Cu2Al2Te3Se(110) slab [C2], Cu termination above Te, from the bulk band edges
functional: r2SCAN+rVV10
electron affinity: 3.53 eV

Cd4OS3(100) slab [Pmn21], Cd2OS termination above Cd, from the bulk band edges
functional: HSE06 hybrid DFT
electron affinity: 4.55 eV

BaIn2P2(0001) slab [P63/mmc], In termination above P, from the bulk band edges
functional: r2SCAN+rVV10
electron affinity: 3.90 eV

AgHgPS4(10-1) slab [Pc], a half layer of S termination above S and AgHgP, from the bulk band edges
functional: r2SCAN meta-GGA
electron affinity: 4.82 eV

ScCrF6(110) slab [Fm-3m], a half layer of F termination above ScCrF2, from the bulk band edges
functional: HSE06 hybrid DFT
electron affinity: 5.05 eV

B-type Tb2Si2O7(01-1) slab, O termination above TbO2, from the bulk band edges
functional: r2SCAN meta-GGA
remark: 4f levels left out
electron affinity: 1.37 eV

NiIrF6(0001) slab [P-31c], 3 F termination above Ir, from the bulk band edges
functional: r2SCAN meta-GGA
electron affinity: 8.03 eV

beta-OsP4(22-1) slab [P-1], 2 P termination above Os3P8, from the bulk band edges
functional: HSE06 hybrid DFT
electron affinity: 3.67 eV